[r²SCAN] CrRh₅ (space group #189), (101̄0) surface plane, 16.0 Å film: average nearest-neighbour interatomic distance = 2.588 angstrom, slab thickness between the outermost nuclei = 14.69 angstrom, minimum interatomic distance = 2.512 angstrom
[r²SCAN] Y₂RuPt₃Ga₄ (space group #115), neutral ruthenium antisite on the platinum site (5-fold site), 40-atom cell, from the pure elements: formation energy E_f = 1.7 eV
[PBEsol] YCo₉Si₂ (space group #141), platinum-on-cobalt substitution (12-fold site), 1 in 18: unit cell dimension a = 9.599 angstrom, c-axis lattice parameter = 6.201 angstrom, average distance from the dopant site to its 12 nearest neighbors = 2.613 angstrom, ΔV_atom/V_atom = 1.842 %
[AM05] PtZn3 (space group I4/mmm), (100) surface, 5.7 Å film (remark: doubtful: it includes the strain energy of another functional's geometry): specific surface energy = 1.9 J/m²
[r²SCAN] Na₂ScTlCl₆ (space group #146): unit cell dimension a = 7.004 angstrom, c-axis lattice parameter = 19.21 angstrom
[r²SCAN] IrIn₂, (110) surface slab, about 9 Å thick, with Sn for the outermost In (remark: doubtful): density of states within about 0.2 eV of the Fermi energy = 0.514 states/eV per atom
[r²SCAN] KNaMg₂P₂ (space group #99), neutral vacancy on the phosphorus sublattice (site 2 of 2), 24-atom cell: maximum spin magnetic moment on a single atom = 0.142 μ_B
[r²SCAN] Cd3Hg2ZnSbSe5 (space group P1), close pair: closest separation of the Sb atom pair = 2.892 angstrom
[BLYP] YNi₄GaAl₂ (space group #166), neutral aluminum antisite on the yttrium site, 32-atom cell (remark: doubtful: the average over energy may be far from the value at the Fermi level itself, and can even change the other way): density of states within about 0.4 eV of the Fermi energy = 0.491 states/eV per atom
[SevenNet-0 (machine-learned potential)] Ni₅Cu (space group #123): atomic volume = 11 Å³/atom
[BLYP] RuRhAl₂ (space group #123): atomic volume = 14 Å³/atom
[r2SCAN+SOC] SrCaZn₂As₃ (space group #2), neutral vacancy on the arsenic sublattice (7-fold site), 28-atom cell, from the pure elements (remark: doubtful: it includes the strain energy of another functional's geometry): formation energy E_f = 3.2 eV
[rev-vdW-DF2] NaAsS₂ (space group #15), (001) surface plane, 5.5 Å film (remark: doubtful: it includes the strain energy of another functional's geometry): specific surface energy = 0.2 J/m²
[BEEF-vdW] MgYAu₄Zn₂ (space group #166), (112̄0) surface plane, 6.7 Å film (remark: doubtful): density of states within about 0.2 eV of the Fermi energy = 0.447 states/eV per atom
[HSE06] VCrIr₆ (space group #187), neutral vacancy on the iridium sublattice (site 1 of 2), 24-atom cell: density of states within about 0.4 eV of the Fermi energy = 0.446 states/eV per atom
[rev-vdW-DF2] MoSeTe (space group #186): elastic tensor component C13 = 12.93 GPa, elastic tensor component C33 = 52.12 GPa, elastic tensor component C44 = 19.19 GPa, polycrystalline Poisson's ratio ν (Hill average) = 0.205